DFT results

Al [Fm-3m], in biaxial tension in (111), equal strains in the plane, free along its normal; r2SCAN; Al–Al distance for the most elongated neighbor pair under 10% biaxial strain 3.102 angstrom; Al–Al distance for the most elongated neighbor pair under 12% biaxial strain 3.158 angstrom; Al–Al distance for the most elongated neighbor pair under 13% biaxial strain 3.187 angstrom; Al–Al distance for the most elongated neighbor pair under 14% biaxial strain 3.215 angstrom